Calculated properties

* Mo₃As₂P (No. 155): SCAN (remark: doubtful: it includes the strain energy of another functional's geometry) formation energy -0.37 eV atom⁻¹